formula & space group & theory & hole mass 3° off [101] [m_e] & m$_h$* (∥ b) [m_e] & m*$_h$ (∥ [10$\bar{1}$]) [m_e] \\
\hline
Li$_2$AgRuCl$_8$ & P2/m & r2SCAN & 0.45 & 2.5 & 17 \\